First-principles data

GaAlO₃ [#221]
functional: MACE-MPA-0 (machine-learned potential)
lowest optical phonon at the zone centre (negative if imaginary): -192.1 cm⁻¹

Ag₂CoAl [#123]
functional: r2SCAN
lowest optical phonon at the zone centre (negative if imaginary): 87.35 cm⁻¹

In2PAs [P-4m2], +2% uniaxial strain along [001]
functional: GFN1-xTB (tight binding)
lowest optical phonon at the zone centre (negative if imaginary): 35.28 cm⁻¹

Ru₂CoPtSi₈ [#160]
functional: MACE-MPA-0 (machine-learned potential)
remark: doubtful: it relaxed to a cell whose proportions differ from the given one's by over 8%
lowest optical phonon at the zone centre (negative if imaginary): 31.30 cm⁻¹

InGa5S6 [Cm]
functional: PET-MAD-S 1.6+D3(BJ) (machine-learned potential)
lowest optical phonon at the zone centre (negative if imaginary): 65.63 cm⁻¹

Na3As-type Li₃P
functional: PBEsol
lowest optical phonon at the zone centre (negative if imaginary): 132.4 cm⁻¹

CoFeNi₆ [#65]
functional: SevenNet-0 (machine-learned potential)
lowest optical phonon at the zone centre (negative if imaginary): 123.8 cm⁻¹

TiMoN₂ [#164]
functional: PET-OMat-S (machine-learned potential)
lowest optical phonon at the zone centre (negative if imaginary): 191.8 cm⁻¹